## a-InGaZnO4 (cooling rate 270 K/ps), In atom (bonded to 5 O; to 6 O without the defect; 2.49 Å from the defect) at an O vacancy holding one H (charge -1; as H on metal; the missing O was bonded to 2 In and 2 Ga; nearest metals Ga at 1.8 Å, Ga at 2.3 Å, In at 2.5 Å, Zn at 3.4 Å and In at 3.5 Å)
r2SCAN results
remark: such values missed their lab check, which had only other elements; a learned potential made the glass; the structure isn't a minimum in HSE06; it may ionize in a larger cell; metals trap two of the electrons, and in HSE06 such forms are almost never as stable as charge +1; includes a lasting rearrangement of the glass; the sign means little, as η is near 1
C_Q(¹¹⁵In): 178 MHz
asymmetry parameter of the nuclear quadrupole interaction: 0.99

## amorphous SiO2 with 4.1×10¹⁴ OH/cm², reaction O-H* + TiCl4 → O-TiCl3* + HCl at a full inhibitor layer of bis(dimethylamino)dimethylsilane (bound by SiMe2(NMe2)2 + H* → SiC4H12N* + C2H7N; 2.1 per nm²), 10 Pa gas pressure, 1.45 nm² cell
transition-state theory on optB88-vdW//r²SCAN+rVV10 results
remark: not checked against measurements; one patch of a glass that a learned potential made; the slab has a lower form; with estimated vibrations
Arrhenius E_a of the reaction from the adsorbed state at 250 °C: 0.53 eV
common logarithm of the forward reaction rate coefficient (per second, from the adsorbed state) at 250 °C: 8.0
decadic logarithm of the reverse reaction rate constant, k in s⁻¹, at 250 °C: 10.5
base-10 logarithm of the reactive sticking coefficient, 250 °C: -3.5